Simulation summary

| compound | symmetry | method | result |
|---|---|---|---|
| Nb2Co2GaSb | I-42d | r²SCAN | Nb root mean square displacement (1D RMSD) at 298 K 0.058 Å; Co root mean square displacement (1D RMSD) at 298 K 0.059 Å; Ga root mean square displacement (1D RMSD) at 298 K 0.067 Å; Sb root mean square displacement (1D RMSD) at 298 K 0.058 Å |
| cubic BiCu₆O₈ | Fm3̄m | r²SCAN | Bi root mean square displacement (1D RMSD) at 298 K 0.065 Å; Cu root mean square displacement (1D RMSD) at 298 K 0.077 Å; O root mean square displacement (1D RMSD) at 298 K 0.081 Å |
| hexagonal BO₉WY₃ | P6₃ | r²SCAN | Y root mean square displacement (1D RMSD) at 298 K 0.068 Å; W root mean square displacement (1D RMSD) at 298 K 0.058 Å; B root mean square displacement (1D RMSD) at 298 K 0.072 Å; O root mean square displacement (1D RMSD) at 298 K 0.084 Å |
| cubic Au₃Bi₄La₃ | I4̄3d | r²SCAN+rVV10 | La root mean square displacement (1D RMSD) at 298 K 0.091 Å; Au root mean square displacement (1D RMSD) at 298 K 0.104 Å; Bi root mean square displacement (1D RMSD) at 298 K 0.088 Å |
| monoclinic Ca₂LuNbO₆ | P2₁/c | r²SCAN | Ca root mean square displacement (1D RMSD) at 298 K 0.087 Å; Lu root mean square displacement (1D RMSD) at 298 K 0.063 Å; Nb root mean square displacement (1D RMSD) at 298 K 0.058 Å; O root mean square displacement (1D RMSD) at 298 K 0.086 Å |
| tetragonal O₄WZr | I4₁/amd | r²SCAN+U | Zr root mean square displacement (1D RMSD) at 298 K 0.056 Å; W root mean square displacement (1D RMSD) at 298 K 0.047 Å; O root mean square displacement (1D RMSD) at 298 K 0.064 Å |
| monoclinic NiPd₃Si₄ | P2₁/m | r²SCAN | Ni root mean square displacement (1D RMSD) at 298 K 0.076 Å; Pd root mean square displacement (1D RMSD) at 298 K 0.073 Å; Si root mean square displacement (1D RMSD) at 298 K 0.077 Å |
| NaInSe2 | R-3m | r²SCAN | Na root mean square displacement (1D RMSD) at 298 K 0.144 Å; In root mean square displacement (1D RMSD) at 298 K 0.105 Å; Se root mean square displacement (1D RMSD) at 298 K 0.101 Å |
| tetragonal AlCuGaO₄ | P4₁22 | r²SCAN | Cu root mean square displacement (1D RMSD) at 298 K 0.066 Å; Ga root mean square displacement (1D RMSD) at 298 K 0.059 Å; Al root mean square displacement (1D RMSD) at 298 K 0.062 Å; O root mean square displacement (1D RMSD) at 298 K 0.069 Å |
| orthorhombic MgO₃Sn₂ | Pnma | r²SCAN | Mg root mean square displacement (1D RMSD) at 298 K 0.094 Å; Sn root mean square displacement (1D RMSD) at 298 K 0.086 Å; O root mean square displacement (1D RMSD) at 298 K 0.093 Å |
| double perovskite CoMnO₆Y₂ | - | r²SCAN+U | Y root mean square displacement (1D RMSD) at 298 K 0.066 Å; Co root mean square displacement (1D RMSD) at 298 K 0.063 Å; Mn root mean square displacement (1D RMSD) at 298 K 0.054 Å; O root mean square displacement (1D RMSD) at 298 K 0.074 Å |
| orthorhombic AlFeO₄Zn | Imma | r²SCAN+U | Zn root mean square displacement (1D RMSD) at 298 K 0.069 Å; Fe root mean square displacement (1D RMSD) at 298 K 0.063 Å; Al root mean square displacement (1D RMSD) at 298 K 0.061 Å; O root mean square displacement (1D RMSD) at 298 K 0.066 Å |